| formula | case | functional | remark | I-H distance in the transition state (breaking bond) [Å] | H-Cl distance in the transition state (forming bond) [Å] | magnitude of the transition state's imaginary frequency (rigid slab) [cm-1] | net Bader charge on the adsorbate in the transition state [e] | zero-point correction to the forward barrier [eV] |
|---|---|---|---|---|---|---|---|---|
| chlorine-assisted activation HI* + Cl* → HCl* + I* on Ru(0001) precovered with 7.9 Cl per nm² | cell cross-section 1.02 nm^2 | rev-vdW-DF2 | the barrier may be too high, as the path starts above the reactants' lowest state | 1.81 | 1.68 | 136 | -0.23 | -0.03 |